PBE gives La2NiS4(100) (I4/mmm) (11.7 Å film) a density of electronic states g(E) within roughly 0.2 eV on either side of the Fermi level of 0.570 states/eV per atom, a spin polarization P close to the Fermi level of -47.28 % and a maximum local spin moment of 0.727 Bohr magnetons. PBEsol gives ordered Al0.75In0.25P (P-43m) a GH of 41.52 GPa, a Hill Young's modulus EH of 106.5 GPa, a mixing energy relative to InP and AlP in the F-43m structure of 8.662 meV per atom, a VRH Poisson's ratio of 0.282, an empirical-model Hv of 6.270 GPa and a longitudinal sound speed in the polycrystalline material of 6.672 km/s. optB88-vdW gives Bi2Sb2S3Te3 (C2/m) (remark: without LO-TO splitting) a highest phonon wavenumber at q = 0 (without LO–TO splitting) of 221 cm^-1. PBE gives ordered Si0.5Ge0.5 (I-4m2) a theoretical largest gap near EF of 0.470 eV and a theoretical electronic gap between occupied and empty levels of 0.470 eV. In the lab, Si0.5Ge0.5 (alloy, amorphous) shows an optical gap of 1.43 eV (film, hydrogenated a-Si,Ge:H, about 50 at.% Ge, magnetron sputtered, Tauc plot). PBE gives nickel monosulfide(110) (Fm-3m) (9.9 Å film) a total DOS at the Fermi energy of 0.681 states/eV per atom. LAK gives Vac_{Rb}^0 in RbWN2F (P4/mmm) (30-atom cell, from the pure elements) (remark: doubtful: it includes the strain energy of another functional's geometry) a formation energy of 2.4 eV. MS2 gives ordered In0.5Ga0.5Te (R-3m) (remark: doubtful) a density of electronic states g(E) within roughly 0.4 eV on either side of the Fermi level of 0.364 states/eV per atom. LDA predicts that Ga substituting for Ge in GeSi2 (P-3m1) (under +1% of biaxial strain in the (0001) plane ({111} on the underlying cubic axes), 1 in 8) (remark: doubtful: it includes the strain energy of another functional's geometry) has a substitution energy E_sub of 0.5 eV. PBE+D3 gives the (0001) surface of ilmenite CdSnO3 (R-3) (5.0 Å film) (remark: doubtful: it includes the strain energy of another functional's geometry) a specific surface energy of 0.9 J m⁻². LDA gives indium(III) antimonide(010) (Pmmn) (9.1 Å film) a density of electronic states g(E) within roughly 0.2 eV on either side of the Fermi level of 0.634 states/eV per atom. PBEsol gives TaNb2CN2(010) (Imm2) (8.8 Å film) a work function of 3.3 eV. PBE predicts that Vac_{O}^0 (site 2 of 2) in Mg2SnGeO6 (R3) (40-atom cell) has an avg. 1NN radial relaxation around the defect (+ outward, − inward) of 0.037 Å and a maximum change in position of a host atom of 0.180 Å. r²SCAN predicts that a film with its surfaces parallel to the (001) planes of RhCo (about 8 Å thick ({10-11} on the underlying hexagonal axes), with Ni for the outermost Co) has a density of electronic states g(E) within roughly 0.2 eV on either side of the Fermi level of 1.099 states/eV per atom, a spin polarization P close to the Fermi level of -46.04 % and a maximum local spin moment of 2.175 Bohr magnetons. PBE predicts that indium(III) phosphide (I-4m2) (under +2% of biaxial strain in the (001) plane) has a theoretical largest gap near EF of 0.487 eV and a theoretical electronic gap between occupied and empty levels of 0.487 eV. Measurements on InP (phase not stated) find a band gap of 1.35 eV (p-type layer). MACE-MPA-0 (machine-learned potential) gives Fe3Co2Ni7 (P2/m) a bulk modulus B of 201 GPa. PBEsol predicts that the (010) surface of W3MoSi8 (Immm) (7.8 Å film) has a work function of 4.5 eV.